Calculated properties

C15 ZrCo$_{2}$
functional: r²SCAN
crystal density: 8.29 g/cm³
cohesive energy of the solid: 5.26 eV atom⁻¹
electronic DOS g(E$_{F}$): 0.626 per eV per atom
observed: density 8.46 g/cm³

TcFe$_{2}$B [I$\bar{4}$, no. 82]
functional: r²SCAN
crystal density: 8.55 g/cm³
E$_{hull}$ (compound itself excluded from the hull): 101 meV per atom
cohesive energy of the solid: 5.57 eV atom⁻¹
electronic DOS g(E$_{F}$): 0.56 per eV per atom

Nb$_{2}$SiO$_{7}$ [P2/c, no. 13]
functional: r²SCAN+rVV10
crystal density: 4.54 g/cm³
E$_{hull}$ (compound itself excluded from the hull): 46 meV per atom
cohesive energy of the solid: 6.75 eV atom⁻¹

LaAl$_{2}$ [P4$_{2}$/mmc, no. 131]
functional: r²SCAN
crystal density: 4.15 g/cm³
E$_{hull}$ (compound itself excluded from the hull): 30 meV per atom
cohesive energy of the solid: 4.22 eV atom⁻¹
electronic DOS g(E$_{F}$): 0.60 per eV per atom
observed: LaAl2 (Fd-3m): density 4.74 g/cm³ (X-ray density)

Ga$_{2}$Si$_{2}$O$_{7}$ [P$\bar{3}$1m, no. 162], nonmagnetic calculation
functional: r²SCAN
crystal density: 3.90 g/cm³
cohesive energy of the solid: 5.71 eV atom⁻¹

MoMn [Cmme, no. 67]
functional: r²SCAN
crystal density: 8.27 g/cm³
E$_{hull}$ (compound itself excluded from the hull): 73 meV per atom
cohesive energy of the solid: 4.36 eV atom⁻¹
electronic DOS g(E$_{F}$): 0.78 per eV per atom

W$_{3}$C$_{2}$ [Amm2, no. 38]
functional: r²SCAN
crystal density: 16.52 g/cm³
E$_{hull}$ (compound itself excluded from the hull): 60 meV per atom
cohesive energy of the solid: 7.91 eV atom⁻¹
electronic DOS g(E$_{F}$): 0.21 per eV per atom

MoPNSe$_{3}$ [P1, no. 1]
functional: r²SCAN+rVV10
crystal density: 4.85 g/cm³
E$_{hull}$ (compound itself excluded from the hull): 96 meV per atom
cohesive energy of the solid: 4.16 eV atom⁻¹

CuVO4 [P21/m]
functional: r²SCAN+U
crystal density: 4.46 g/cm³

NbRu$_{6}$Ga$_{5}$ [Cmmm, no. 65]
functional: r²SCAN
crystal density: 10.48 g/cm³
E$_{hull}$ (compound itself excluded from the hull): -21 meV per atom
cohesive energy of the solid: 5.30 eV atom⁻¹
electronic DOS g(E$_{F}$): 0.66 per eV per atom

Nb3C [Pmn21]
functional: r²SCAN
crystal density: 7.99 g/cm³
E$_{hull}$ (compound itself excluded from the hull): 25 meV per atom
cohesive energy of the solid: 7.15 eV atom⁻¹
electronic DOS g(E$_{F}$): 0.52 per eV per atom

La$_{2}$Co$_{2}$S$_{5}$ [P$\bar{4}$m2, no. 115]
functional: r²SCAN+rVV10
crystal density: 4.61 g/cm³
E$_{hull}$ (compound itself excluded from the hull): 71 meV per atom
cohesive energy of the solid: 5.32 eV atom⁻¹
electronic DOS g(E$_{F}$): 0.03 per eV per atom

Mg$_{2}$Ga$_{2}$PN$_{5}$ [Cm, no. 8]
functional: r²SCAN+rVV10
crystal density: 4.37 g/cm³
E$_{hull}$ (compound itself excluded from the hull): 24 meV per atom
cohesive energy of the solid: 4.69 eV atom⁻¹

TiIrF$_{5}$ [P$\bar{1}$, no. 2]
functional: r²SCAN+U+rVV10
crystal density: 6.39 g/cm³
E$_{hull}$ (compound itself excluded from the hull): 85 meV per atom
electronic DOS g(E$_{F}$): 0.23 per eV per atom

Mn$_{2}$TiGa [Fm$\bar{3}$m, no. 225]
functional: r²SCAN
crystal density: 6.63 g/cm³
E$_{hull}$ (compound itself excluded from the hull): 15 meV per atom
cohesive energy of the solid: 3.77 eV atom⁻¹
electronic DOS g(E$_{F}$): 0.69 per eV per atom

CaAg2VO4 [P-1]
functional: r²SCAN+U
crystal density: 5.07 g/cm³
E$_{hull}$ (compound itself excluded from the hull): 146 meV per atom

CaZr$_{5}$C$_{3}$ [P2$_{1}$/m, no. 11]
functional: r²SCAN
crystal density: 5.19 g/cm³
E$_{hull}$ (compound itself excluded from the hull): 58 meV per atom
cohesive energy of the solid: 6.61 eV atom⁻¹
electronic DOS g(E$_{F}$): 0.46 per eV per atom

Ti2CrFe2Ga [C2/m]
functional: r²SCAN
crystal density: 6.68 g/cm³
cohesive energy of the solid: 4.33 eV atom⁻¹
electronic DOS g(E$_{F}$): 0.545 per eV per atom

PtCu$_{2}$Al$_{2}$ [I$\bar{4}$2d, no. 122]
functional: r²SCAN+rVV10
crystal density: 7.53 g/cm³
E$_{hull}$ (compound itself excluded from the hull): 539 meV per atom
cohesive energy of the solid: 4.44 eV atom⁻¹
electronic DOS g(E$_{F}$): 0.41 per eV per atom

Na2Ti3F8 [C2/m]
functional: r²SCAN+U
crystal density: 3.04 g/cm³
E$_{hull}$ (compound itself excluded from the hull): 96 meV per atom

InMoF$_{6}$ [R$\bar{3}$, no. 148]
functional: r²SCAN
crystal density: 4.69 g/cm³
E$_{hull}$ (compound itself excluded from the hull): 8 meV per atom
cohesive energy of the solid: 4.33 eV atom⁻¹

Cu$_{5}$C$_{2}$S [P1, no. 1]
functional: r²SCAN
crystal density: 6.02 g/cm³
E$_{hull}$ (compound itself excluded from the hull): 59 meV per atom
cohesive energy of the solid: 4.73 eV atom⁻¹
electronic DOS g(E$_{F}$): 0.26 per eV per atom

CaAgTe$_{2}$ [P1, no. 1]
functional: r²SCAN
crystal density: 5.67 g/cm³
E$_{hull}$ (compound itself excluded from the hull): 23 meV per atom
cohesive energy of the solid: 3.35 eV atom⁻¹

ZrFe2Cu [Cmcm]
functional: r²SCAN
crystal density: 7.59 g/cm³
E$_{hull}$ (compound itself excluded from the hull): 210 meV per atom
cohesive energy of the solid: 4.69 eV atom⁻¹
electronic DOS g(E$_{F}$): 0.81 per eV per atom